With DFT-PBEsol, we obtain for Cu2MgS2Se2Si in C2, No. 5 a bulk modulus of 76 GPa.
Calculations on the Fe-Ni-Cu compound FeNi2Cu in P4/mmm, No. 123 (at the lattice parameters of FePd2Cu) with DFT (LDA) yield a net moment of 0.98 μB per atom.
With DFT-PBEsol, we obtain for the Sc-Ni-Ga compound Sc2NiGa in P4/mmm, No. 123 an elastic constant C13 of 84.53 GPa, an elastic constant C33 of 123.8 GPa, an elastic constant C44 of 61.13 GPa, a Drude plasma energy (mean over directions) of 3.796 eV, a Drude plasma energy (in the basal plane) of 4.177 eV and a resistivity times mean free path, ρλ (mean over directions) of 14.13 10⁻¹⁶ Ω m².
Calculations on YSc2AlN4 (yttrium scandium aluminum nitride) in R-3m, No. 166 ((10-10) biaxial strain, ε = -0.8%) with DFT-HSE06 yield a strain normal to the (10-10) plane of 0.523 %.
With PET-MAD-S 1.6 (machine-learned potential), we obtain for the La-Ag-Al compound La2AgAl7 in P-4m2, No. 115 a lowest optical phonon at the zone centre (negative if imaginary) of 56.39 cm⁻¹.
Calculations on AlAsGaIn2P3 in Cm, No. 8 with GFN1-xTB (tight binding) yield a volume of 23.9 Å³ per atom.
With DFT-PBEsol, we obtain for Hg2Se4TeZn3 in R3m, No. 160 a bulk modulus of 55 GPa.
With DFT-PBEsol, we obtain for Ag4In3SnSb4 (silver indium tin antimonide) in Pm, No. 6 (remark: doubtful: the k-mesh, or the interpolation on it, may be too coarse) a lattice constant a of 6.878 Å, a lattice constant b of 5.804 Å and a lattice constant c of 6.880 Å.
With DFT-r2SCAN, we obtain for Ti4ZnInN2 (titanium zinc indium nitride) in P-6m2, No. 187 (uniaxial ε_[1-100] = -3%, ε_⊥ = 0) a calculated band gap of 0.00 eV.
With DFT-PBEsol, we obtain for Ag2AsO8PSr2 in Amm2, No. 38 (-2% axial strain in the [010] direction) an energy relative to the unstrained cell of 1.754 meV/atom and a uniaxial stress, positive in tension of -1.927 GPa.
With DFT (LDA), we obtain for CaNNbO2 in P4mm, No. 99 a mean electron mass of 0.58 electron masses.
Calculations on tetragonal dimolybdenum nitride with DFT-HSE06 yield a density of states within about 0.2 eV of the Fermi level of 0.524 states/eV per atom.
With DFT-PBEsol, we obtain for Cd3HgS3Se in R3m, No. 160 a hole mass (harmonic mean over directions) of 0.147 m_e, a shear modulus (Hill average) of 16.55 GPa, a Young's modulus (Hill average) of 45.39 GPa, an elastic constant C11 of 86.17 GPa and an elastic constant C12 of 47.54 GPa.
Calculations on the Ti-V-Ga compound TiV2Ga3 in Cmmm, No. 65 (+2.4% axial strain in the [010] direction) with r2SCAN+SOC yield a calculated band gap of 0.00 eV.
Calculations on the Nb-Cr-Mo compound NbCrMo in Imma, No. 74 with DFT (LDA) yield an energy of formation of 0.08 eV per atom.
With DFT-r2SCAN, we obtain for Na2HgS2 (sodium mercury sulfide) in I4/mmm, No. 139 (at the lattice parameters of Na2HgSe2) a static permittivity of 8.6.
Calculations on CHf3N2 in Immm, No. 71 with DFT-PBEsol (remark: without LO-TO splitting) yield a top optical phonon of 617 cm⁻¹.
Calculations on CeNi2B2C in I4/mmm with DFT-PBEsol (remark: without LO-TO splitting) yield a top optical phonon of 1282 cm⁻¹.
Calculations on OsRuP4 (osmium ruthenium phosphide) in P2/m, No. 10 with GW (G0W0@HSE06) yield a calculated band gap of 1.31 eV.
Calculations on TaZrN2 (tantalum zirconium nitride) in Pmc21, No. 26 with DFT-HSE06 yield a calculated band gap of 0.00 eV.
Calculations on AsSb5Sr2 in Cm, No. 8 with HISS yield a hole mass (harmonic mean over directions) of 0.316 m_e and an energy of mixing from SrSb3 and SrAs3 in the C2/m structure of 13.38 meV/atom.
Calculations on the Ru-Cu-Al compound Ru2CuAl in Fm-3m, No. 225 with PET-OMat-S (machine-learned potential) yield a shear modulus (Hill average) of 75.12 GPa, a Young's modulus (Hill average) of 200.3 GPa, a Poisson's ratio (Hill average) of 0.333, a longitudinal speed of sound in a polycrystal of 5.731 km/s, a transverse speed of sound in a polycrystal of 2.866 km/s and an elastic Debye temperature of 404.2 K.
Calculations on BaSnF6 in Fm-3m (-0.8% biaxial strain in the (001) plane) with DFT-r2SCAN (remark: without LO-TO splitting) yield a top optical phonon of 611 cm⁻¹.
With DFT-PBEsol, we obtain for TiZrV2N4 (titanium zirconium vanadium nitride) in P3m1, No. 156 (at the lattice parameters of TiNbV2N4) a resistivity at 300 K of 46.1 μΩ cm.
With WC, we obtain for the La-Ni compound La2Ni in I4/mcm, No. 140 a density of states within about 0.2 eV of the Fermi level of 1.145 states/eV per atom.
With DFT-r2SCAN, we obtain for B2 NiMn in Pm-3m (+3% uniaxial strain along [111]) a net moment of 2.42 μB per atom.
With DFT-PBEsol, we obtain for the Sc-Cu-Al compound Sc3Cu2Al in P4/mmm, No. 123 a density of states within about 0.4 eV of the Fermi level of 0.742 states/eV per atom.
Calculations on CdBe4Te5 (cadmium beryllium telluride) in I-4m2, No. 119 with PET-MAD-S 1.6 (machine-learned potential) yield a shear modulus (Hill average) of 31.71 GPa, a Young's modulus (Hill average) of 78.91 GPa, an elastic constant C11 of 98.67 GPa, an elastic constant C12 of 16.78 GPa, an elastic constant C13 of 36.55 GPa and an elastic constant C33 of 85.64 GPa.
With DFT-HSE06, we obtain for Ag2O4PTl in I-42m, No. 121 (at the lattice parameters of Na2TlPO4) a mean distance to the nearest neighbour of 1.904 Å and a mean distance from the Ag site to its 4 nearest neighbours of 2.334 Å.
Calculations on NbPt2 in Immm (+0.8% biaxial strain in the (001) plane) with r2SCAN+SOC yield a density of states within about 0.2 eV of the Fermi level of 0.556 states/eV per atom, a mean Fermi velocity of 5.904 10⁵ m/s, an energy relative to the unstrained cell of 3.067 meV/atom and a mean in-plane stress, positive in tension of 3.779 GPa.
Calculations on Hg3MgS2Se4Zn2 in P1, No. 1 with DFT (LDA) yield a volume of 24.4 Å³ per atom.
Calculations on ZrSn2S6 (zirconium tin sulfide) in R-3, No. 148 with r2SCAN+D3(BJ) (remark: without LO-TO splitting) yield a top optical phonon of 335 cm⁻¹.